1. WSeTe, nanosheet, strained +4.5% along both in-plane axes: DFT-r2SCAN computed lowest direct bandgap 0.992 eV
2. CdS in P63mc, No. 186: DFT (LDA) computed lowest direct bandgap 1.105 eV; vs experimental value: CdS (sphalerite, F-43m): band gap = 2.42 eV (298 K)
3. ordered NbW0.5Mo0.5Se4 in Pmm2, No. 25, under biaxial strain of +1% in the (010) plane: r2SCAN+D3(BJ) lattice parameter a 3.411 Å, lattice parameter b 12.83 Å, c-axis length 5.911 Å, crystal density 7.045 g/cc, average nearest-neighbor distance ⟨dNN⟩ 2.550 Å, min. Se–1NN distance 2.531 Å
4. NaNbSe2 in P63/mmc, No. 194, (0001)-plane biaxial strain: +2.4%, cell clamped out of plane: DFT-PBEsol (remark: without LO-TO splitting) highest optical phonon frequency at Γ 301 cm-1